First-principles data

Within rev-vdW-DF2, CH₃OH* → CH₃* + OH* on CO-precovered Ru(10-15) (8.9 CO/nm²) (simulation cell of 1.35 nm² in the surface plane) (remark: the layer rearranges into a higher form than its reference, and a lower one may exist; the search may have missed a lower arrangement of the layer) is found to have a C-O distance in the transition state (breaking bond) of 2.09 Å, a magnitude of the transition state's imaginary frequency (rigid slab) of 500 cm-1, a net Bader charge on the adsorbate in the transition state of -0.03 e and a zero-point correction to the forward barrier of -0.14 eV.